First-principles data

According to r2SCAN+SOC, Bi₂S₃ in R3̄c (remark: The undoped crystal's own electrons and holes change the coefficient by 10 μV/K or more up to 10¹⁸ per cm³ at 600 K and up to 10¹⁹ at 900 K, and the second set's often at heavier doping and lower temperature too. Those values hang on the gap, and on giving electrons and holes the same relaxation time. r2SCAN usually makes a gap too narrow. HSE06 gives these bands a gap of 0.86 eV) has a undoped Seebeck coefficient (a, 600 K) of 365 μV/K, a undoped Seebeck coefficient (a, 900 K) of 235 μV/K, a undoped Seebeck coefficient (c, 600 K) of -55 μV/K and a undoped Seebeck coefficient (c, 900 K) of -44 μV/K.

According to HSE06+SOC, ordered GeSe₀.₂S₀.₈ in C2/m has a undoped Seebeck coefficient (third, 300 K) of 143 μV/K, a undoped Seebeck coefficient (third, 600 K) of 92 μV/K and a undoped Seebeck coefficient (third, 900 K) of 69 μV/K.

At the HSE06+SOC level, ordered Hg₀.₅Cd₀.₅S in P3m1 shows a undoped Seebeck coefficient (900 K) of -495 μV/K.

According to HSE06+SOC, SrPt3Al2 in P6/mmm has a undoped Seebeck coefficient (300 K) of 2 μV/K, a undoped Seebeck coefficient (600 K) of 0 μV/K and a undoped Seebeck coefficient (900 K) of -2 μV/K.

According to r2SCAN+SOC, Cu2CdGeS4 in I-42m (remark: The undoped crystal's own electrons and holes change the coefficient by 10 μV/K or more up to 10¹⁹ per cm³ at 900 K, and the second set's often at heavier doping and lower temperature too. Those values hang on the gap, and on giving electrons and holes the same relaxation time. r2SCAN usually makes a gap too narrow. HSE06 gives these bands a gap of 1.60 eV) has a undoped Seebeck coefficient (600 K) of -420 μV/K and a undoped Seebeck coefficient (900 K) of -268 μV/K.

At the r2SCAN+SOC level, LiCa₂C₃H in P4/mbm shows a undoped Seebeck coefficient (900 K) of 316 μV/K.

At the HSE06+SOC level, MgSiSr in Pnma shows a undoped Seebeck coefficient (300 K) of -137 μV/K, a undoped Seebeck coefficient (600 K) of -107 μV/K and a undoped Seebeck coefficient (900 K) of -71 μV/K.

At the r2SCAN+SOC level, BaCuLaSeTe₂ in Cmcm (remark: The undoped crystal's own electrons and holes change the coefficient by 10 μV/K or more up to 10¹⁸ per cm³ at 900 K, and the second set's often at heavier doping and lower temperature too. Those values hang on the gap, and on giving electrons and holes the same relaxation time. r2SCAN usually makes a gap too narrow. HSE06 gives these bands a gap of 1.22 eV) shows a undoped Seebeck coefficient (a, 600 K) of -209 μV/K, a undoped Seebeck coefficient (a, 900 K) of -215 μV/K, a undoped Seebeck coefficient (b, 600 K) of -62 μV/K, a undoped Seebeck coefficient (b, 900 K) of -77 μV/K, a undoped Seebeck coefficient (c, 600 K) of -366 μV/K and a undoped Seebeck coefficient (c, 900 K) of -308 μV/K.